Ni1 Pt4 Ru1 Si4 (Amm2)
functional: r²SCAN
largest Ru–ligand distance in the first coordination shell: 2.762 Å